| compound | system | theory | remark | Q_Bader (mean) of added H bound to 1 Si [e] | mean H-Si bond length for added H bonded to 1 Si [Å] |
|---|---|---|---|---|---|
| initially bare Si(111), with adatoms and rest atoms (2×2), after adsorbing 7.8 HF per nm² | 1.53 nm² cell | r²SCAN+rVV10 | a rebuilt layer, which a real surface needn't reach | -0.65 | 1.488 |